Calculated properties

V3MnAu4O12 (space group Cm, no. 8)
functional: PBE+U
formation energy: -1.4 eV per atom

HfNbSe2Te2, two-dimensional crystal
functional: PBEsol
formation energy: -0.8 eV per atom

Sn3MoSe6Te2 (space group Pm, no. 6)
functional: rev-vdW-DF2
formation energy: -0.2 eV per atom

GaAl7 (space group R-3m)
functional: PBE+D3
remark: doubtful: it includes the strain energy of another functional's geometry
formation energy: 0.0 eV per atom